First-principles data

Within r2SCAN meta-GGA, Zn migration by the interstitial mechanism in CaF2 (space group Fm-3m) (path: the lowest for long-range travel, charge +2) (remark: a rival form or path lies close; not checked against measurements) is found to have a lowest principal value of the elastic dipole difference, saddle point minus orientation-averaged ground state (positive = expansive) of 3.1 eV, an intermediate principal value of the saddle-point elastic dipole tensor relative to the orientation-averaged ground state (positive = expansive) of 8.1 eV and a largest eigenvalue of ΔP_ij = P_ij(saddle) − ⟨P_ij(ground state)⟩ averaged over orientations (positive for lattice expansion) of 8.7 eV.